r2SCAN predicts that the (110) surface plane of AgTaS$_{3}$ (silver tantalum sulfide) (Cmcm) (13.2 Å thick layer) has an ionization potential of 5.78 eV.
PBEsol predicts that the (10-10) surface plane of B8 magnesium telluride (14.5 Å thick layer) has an ionization potential of 5.67 eV.
HSE06 gives the (110) surface plane of ordered Sc$_{0.5}$In$_{0.5}$N (P4/mmm) (9.2 Å thick layer) (remark: doubtful: the step to a band edge, which was taken from another method's bands, may not hold here) an ionization potential of 4.33 eV.
HSE06@PBE gives a sheet of 4H-CdI2 (P63mc) (2 layers) an ionization potential of 6.82 eV.
PBEsol predicts that a 2D sheet of BiSbSeTe$_{2}$ has an ionization potential of 5.13 eV.
HSE06@PBE predicts that the (110) surface of chalcopyrite AgGaS2 (I-42d) (4.1 Å film) has an ionization potential of 7.15 eV.
PBE0@PBE predicts that the (10-10) surface plane of cesium calcium bromide (P6$_{3}$/mmc) (13.4 Å thick layer) has an ionization potential of 7.34 eV.
LDA gives a 2D sheet of Hf$_{2}$ZrS$_{6}$ (hafnium zirconium sulfide) an ionization potential of 6.58 eV.
SCAN predicts that a 2D sheet of boron oxide (R-3c) (2-layer slab) has an ionization potential of 7.53 eV.
LAK gives the (10-10) surface plane of wurtzite indium arsenide (14.9 Å thick layer) an ionization potential of 5.13 eV. When InAs (F-43m) is measured, the ionisation energy is 5.31 eV (photothreshold).
HSE06@PBE gives the (10-10) surface of wurtzite AlN (P63mc) (8.1 Å film) an ionization potential of 6.56 eV. In the lab, AlN (P63mc) shows an ionisation energy of 9.5 eV (air-exposed epitaxial film, unchanged after sputter and anneal, synchrotron ARUPS).
PBE+D3(BJ) gives the (11-20) surface plane of Cd$_{2}$ZnS$_{3}$ (cadmium zinc sulfide) (P3m1) (8.1 Å thick layer) an ionization potential of 6.04 eV.
r2SCAN+rVV10 predicts that a 2D sheet of ordered MoSe$_{0.5}$Te$_{1.5}$ (P2$_{1}$/m) (2-layer slab) has an ionization potential of 4.75 eV.
SCAN predicts that a sheet of Sn3TeSSe4 (remark: doubtful) has an ionization potential of 5.51 eV.
SCAN predicts that the (110) surface plane of half-Heusler ZrCoBi (6.6 Å thick layer) has an ionization potential of 4.08 eV.
PBE+D3(BJ) gives the (11-20) surface plane of CuPt-ordered In$_{0.5}$Al$_{0.5}$P (R3m) (8.1 Å thick layer) an ionization potential of 5.55 eV.